Computed values

Compound & Symmetry & System & Theory & Result & experiment \\
\hline
cubic FeCo$_{2}$Si & Fm$\bar{3}$m & neutral antisite Fe on the Si sublattice, 32-atom cell, μ$_{i}$ = μ$_{i}$(pure element) & PET-OMat-S (machine-learned potential) & formation energy 1.17 eV & - \\
δ1-MoN & - & - & PBEsol & near-Fermi-level density of states (DOS, window half-width ≈ 0.2 eV) 0.553 states/eV per atom; mean Fermi speed 6.214 10⁵ m/s & - \\
hexagonal CoNi(11$\bar{2}$0) & P$\bar{6}$m2 & 8.6-Å-thick slab & PBEsol & near-Fermi-level density of states (DOS, window half-width ≈ 0.2 eV) 1.312 states/eV per atom; spin polarisation near the Fermi level -79.61 %; largest local spin magnetic moment μ$_{spin}$ 1.979 μ_B & - \\
bct In & - & Mg substitutional, 1 out of 27 & LDA & near-Fermi-level density of states (DOS, window half-width ≈ 0.4 eV) 0.447 states/eV per atom & - \\
dhcp Al & P63/mmc & (0001) surface, 11.6 Å film & CHGNet 0.3.0 (machine-learned potential) & γ$_{surf}$ 0.37 J/m² & Al (phase not stated): mean surface energy 1.08 J/m² (at melting point) \\
Cu2AlGaO4 & P-3m1 & neutral Al vacancy, 32-atom cell, from the pure elements & PBE & formation energy 9.16 eV & - \\
ferroelectric LiNbO$_{3}$(11$\bar{2}$0) & - & 5.2-Å-thick slab & PBE & E$_{vac}$ − E$_{CBM}$ 3.33 eV & LiNbO3 (R3c): electron affinity 1.5 eV \\
Bi & - & slab model of the (11$\bar{2}$0) surface, thickness ~9 Å, Sn replacing the outermost Bi atoms & PBE & average nearest-neighbor distance 3.006 Å; thickness t measured between outermost atomic centres 6.591 Å; first-neighbor distance from a substitutional site to the film's host atoms 3.006 Å & - \\